Compound & Space group & Case & Theory & Remark & Result \\
\hline
Al12Mo2NbTi & I4/mmm & neutral N interstitial (N_{i}), 32-site supercell & mBEEF & - & density of electronic states g(E) within roughly 0.4 eV on either side of the Fermi level 0.286 states/eV per atom \\
Al6Co2Cu3Ni & P1 & Li substituting for Cu (Li_{Cu}) (site 2 of 3), on 1 of 9 sublattice sites & DFT-r2SCAN & - & density of electronic states g(E) within roughly 0.4 eV on either side of the Fermi level 0.295 states/eV per atom; electron spin polarization in an energy window around EF -10.39 %; largest single-site spin moment (m_max) 0.869 μ_B \\
InSbSn & F-43m & - & rMS-RPBEl & doubtful & density of electronic states g(E) within roughly 0.4 eV on either side of the Fermi level 0.358 states/eV per atom \\
FeIrO4 & I41md & Ga substituting for Fe (Ga_{Fe}), on 1 of 4 sublattice sites & DFT-PBEsol & - & density of electronic states g(E) within roughly 0.4 eV on either side of the Fermi level 0.496 states/eV per atom; electron spin polarization in an energy window around EF -10.02 %; net μ_spin per cell 1.265 μ_B; largest single-site spin moment (m_max) 1.241 μ_B \\
AlO4W & Cmmm & Ta substituting for W (Ta_{W}), on 1 of 4 sublattice sites & DFT-r2SCAN & doubtful: the cell's symmetry or starting geometry may have kept it from a lower structure & density of electronic states g(E) within roughly 0.4 eV on either side of the Fermi level 0.188 states/eV per atom \\
TiSi & Cmmm & neutral Ti vacancy, 32-atom cell & DFT-r2SCAN & - & density of electronic states g(E) within roughly 0.4 eV on either side of the Fermi level 0.578 states/eV per atom \\
Pt2Te3 & R-3c & - & rev-vdW-DF2 & - & density of electronic states g(E) within roughly 0.4 eV on either side of the Fermi level 0.486 states/eV per atom \\
As4La2ScZr & P2/m & - & rev-vdW-DF2 & - & density of electronic states g(E) within roughly 0.4 eV on either side of the Fermi level 0.293 states/eV per atom \\
Ag3HfS4 & P-43m & neutral Ag antisite on the Hf site (Ag_{Hf}), 32-site supercell & DFT-PBEsol & - & density of electronic states g(E) within roughly 0.4 eV on either side of the Fermi level 0.665 states/eV per atom \\
Mn3P4Ru3Zn & P-6m2 & As substituting for P (As_{P}) (9-fold site), on 1 of 12 sublattice sites & vdW-DF2 & - & density of electronic states g(E) within roughly 0.4 eV on either side of the Fermi level 0.721 states/eV per atom; electron spin polarization in an energy window around EF -13.78 %; net μ_spin per cell 20.37 μ_B; largest single-site spin moment (m_max) 2.281 μ_B \\
Au6CaZn6 & P6/mmm & neutral H interstitial (H_{i}), 39-site supercell & HISS & - & density of electronic states g(E) within roughly 0.4 eV on either side of the Fermi level 0.261 states/eV per atom \\
Al2Au4Mn & I4/mmm & neutral Mn vacancy (V_{Mn}), 28-site supercell & DFT-r2SCAN & - & density of electronic states g(E) within roughly 0.4 eV on either side of the Fermi level 0.376 states/eV per atom; electron spin polarization in an energy window around EF -2.24 %; largest single-site spin moment (m_max) 3.998 μ_B \\
Se7Sn5 & C2/m & Bi substituting for Sn (Bi_{Sn}) (site 3 of 3), 20% Bi doping & DFT-HSE06 & - & density of electronic states g(E) within roughly 0.4 eV on either side of the Fermi level 0.252 states/eV per atom \\
MoS2TaTe2 & - & 2D sheet & HSEsol & - & density of electronic states g(E) within roughly 0.4 eV on either side of the Fermi level 0.403 states/eV per atom \\
Mn2Fe3Ni3 & P4mm & neutral Ni vacancy (next to 4 Fe, 4 Mn and 4 Ni), 32-atom cell & r2SCAN+rVV10 & - & density of electronic states g(E) within roughly 0.4 eV on either side of the Fermi level 0.665 states/eV per atom; electron spin polarization in an energy window around EF -52.75 %; net μ_spin per cell 71.23 μ_B; largest single-site spin moment (m_max) 3.725 μ_B \\
LaMgRhSi2 & I-4m2 & Bi substituting for Si (Bi_{Si}), on 1 of 10 sublattice sites & r2SCAN+SOC & - & density of electronic states g(E) within roughly 0.4 eV on either side of the Fermi level 0.417 states/eV per atom \\